Calculated properties

crystal & space group & method & ΔH_f [eV/atom] \\
\hline
DyFeSb3 & P6_3/mmc & PBE & -0.15 \\
La3YO6 & P3m1 & LDA & -3.82 \\